DFT results

At the ωB97M-V//PBE0-D3(BJ) level, the gas-phase reaction [AlCl2(OMe)]2 → 2 AlCl2(OMe) (remark: not checked against measurements) shows a ΔH_diss(298 K) of 288.1 kJ/mol, a reaction free energy at 298 K and 1 bar of 225 kJ/mol, a reaction free energy at 500 K and 1 bar of 179 kJ/mol and a reaction free energy at 700 K and 1 bar of 135 kJ/mol.
At the ωB97M-V//PBE0-D3(BJ) level, the gas-phase reaction [AlH2Br]2 → 2 AlH2Br (remark: not checked against measurements) shows a ΔH_diss(298 K) of 120.5 kJ/mol, a reaction free energy at 298 K and 1 bar of 75 kJ/mol, a reaction free energy at 500 K and 1 bar of 44 kJ/mol and a reaction free energy at 700 K and 1 bar of 13 kJ/mol.
According to ωB97M(2)//PBE0-D3(BJ), the gas-phase reaction [ZnH(NMe2)]2 → 2 ZnH(NMe2) (remark: not checked against measurements) has a ΔH_diss(298 K) of 141.7 kJ/mol.
At the rev-vdW-DF2//PBE0-D3(BJ) level, the gas-phase reaction Nb2F10 → 2 NbF5 (remark: not checked against measurements) shows a dissociation enthalpy ΔH_diss at 298 K of 67.6 kJ/mol.